Calculated properties

Li2AcBSe3S [Cm]
functional: HSE
formation energy: -1.35 eV/atom